Computed values

Q: What does G0W0@r2SCAN give for Li2BaGeSe4 [I-42m]?
A: The smallest vertical quasi-particle gap at the G₀W₀ level with an r²SCAN reference is 3.03 eV and the lowest direct bandgap relative to the fundamental bandgap (one-shot GW from r2SCAN) is 0.00 eV.
As measured, it has a band gap of 2.4 eV (tetragonal).

Q: What does GGA-PBEsol give for 1T-cobalt ditelluride?
A: The net magnetization is 0.00 μB/atom.

Q: What does r²SCAN give for ZrHg7 [Fm-3m]?
A: The average volume per atom is 23.2 Å^3/atom.

Task: estimate the vdW-DF3-opt2 result for LiMoN2H [P3m1].
Answer: E_exf per unit area 21.6 meV Å⁻²